Computed values

compound & space group & case & theory & remark & ΔE$_{f}$ [eV/atom] \\
\hline
MgBe$_{3}$S$_{2}$Te$_{2}$ & Amm2 & - & PET-OMAD-S (machine-learned potential) & - & -0.69 \\
YSO & Cmce & - & DFT (r2SCAN) & - & -2.92 \\
TlIn3Br4 & Cmmm & - & MACE-MPA-0 (machine-learned potential) & - & -0.85 \\
Y$_{2}$H$_{2}$O$_{2}$SeS & Pm & - & DFT (LDA) & doubtful: it includes the strain energy of another functional's geometry & -2.17 \\
CTiV & P3m1 & 1 + 1 superlattice & DFT (r2SCAN) & - & -0.64 \\
CoPdGe4 & R-3m & - & r2SCAN+rVV10 & - & -0.10 \\
Lu6WO12 & R-3 & - & DFT (r2SCAN) & - & -3.60 \\
Hg$_{3}$CdS$_{2}$Se$_{2}$ & Cmm2 & - & hybrid DFT (HSE06) & - & -0.38 \\
Ge5SiN8 & F-43m & - & DFT-PBEsol & - & -0.23 \\
Pt$_{6}$AuBi & Fm-3m & - & hybrid DFT (HSE06) & - & -0.08 \\
Sn$_{3}$Pt$_{2}$S$_{8}$Se$_{2}$ & P3m1 & - & rVV10 & - & -0.44 \\
Sn$_{2}$TaNbO$_{7}$ & Cm & - & DFT (r2SCAN) & - & -2.32 \\
Li$_{2}$Ta$_{3}$Nb$_{3}$O$_{16}$ & C2 & - & MACE-MPA-0 (machine-learned potential) & - & -2.84 \\
Pd3AlGa2O6 & C2/m & - & DFT-PBEsol & - & -1.55 \\
BiAs$_{3}$S$_{6}$ & Pmc2$_{1}$ & - & vdW-DF-cx & doubtful: it includes the strain energy of another functional's geometry & -0.26 \\
LiCu3 & Pmm2 & - & DFT (r2SCAN) & - & 0.00 \\